Calculations on GdOSi in C2/m (uniaxially strained by -1% along [112̄0]) with HSE06 yield a volume of 17.7 Å³/atom.

With vdW-DF-cx, we obtain for InY₂Zn in P4/mmm a lowest optical phonon at the zone centre (negative if imaginary) of 102.8 cm⁻¹.

Calculations on Al₂GaP₃ in I4̄m2 (+1% isotropic strain within the (001) plane) with PBEsol yield a calculated band gap of 1.37 eV.

With RS-DDH, we obtain for LiNOTi in Pmmn a calculated smallest direct gap of 2.139 eV.

Calculations on PtPbPO6 in P312 (on the lattice of PtPbAsO6) with r2SCAN+rVV10 yield a density of states within about 0.2 eV of the Fermi level of 0.599 states/eV per atom.

With r²SCAN, we obtain for CaS₃Sr₂ in P3̄m1 a mean electronic relative permittivity of 4.383, a long-wavelength refractive index (mean over directions) of 2.094 and a birefringence (extraordinary less ordinary index) of 0.002.

Calculations on MoN₂W in Amm2 with PBEsol yield a volume of 10.0 Å³/atom.

Calculations on Bi₂Ge₂O₅ in P3̄m1 with rVV10 yield a calculated band gap of 0.00 eV.

Calculations on CrRh2 in Immm with r²SCAN (remark: not the ground state; doubtful: a missing or small moment may come from starting with too little spin, or none) yield a formation energy of 0.06 eV/atom.

Calculations on SZr₂ in P6₃/mmc (uniaxially strained by -1.5% along [0001]) with r2SCAN+SOC yield a density of states within about 0.2 eV of the Fermi level of 0.362 states/eV per atom, an energy relative to the unstrained cell of 3.106 meV/atom and a uniaxial stress, positive in tension of -3.378 GPa.

Calculations on TiGeTe4 in P21212 with PBEsol yield a density of states within about 0.4 eV of the Fermi level of 0.556 states/eV per atom and a highest zone-centre vibration of the computed cell of 255.1 cm⁻¹.

Calculations on AlGaTi₂ in Fm3̄m with WC yield a density of states within about 0.2 eV of the Fermi level of 1.296 states/eV per atom and a mean Fermi velocity of 2.487 10⁵ m/s.

With r²SCAN, we obtain for Ag₃CaSi₂ in Cmmm (using the CaAg₃Ga₂ cell parameters) a mean distance to the nearest neighbour of 2.778 Å and a mean distance from the Si site to its 8 nearest neighbours of 2.717 Å.

Calculations on TaW₃ in P2/m with optB88-vdW yield a volume of 16.5 Å³/atom.

With PBEsol, we obtain for Mo₂PtRh in Pmmm a bulk modulus of 299 GPa.

Calculations on CdCrSn in P4/nmm with HSE06 yield a density of states within about 0.4 eV of the Fermi level of 0.372 states/eV per atom and a largest spin moment on one atom of 4.046 μB.